Computed values

When the band of the C-H stretch of CH bonded to two C and Pt (2 modes per cell) at the reacting site after the step Pt(MeCp)Me3 → Pt(MeCp)Me2* + Me* on bare Ir(111) surface (slab model with a cell area of 1.0 nm²) is calculated with rev-vdW-DF2 (remark: other bonds also changed, which the equation doesn't show; the product may have lower forms), the average length of the bonds undergoing the stretching vibration is 1.092 Å.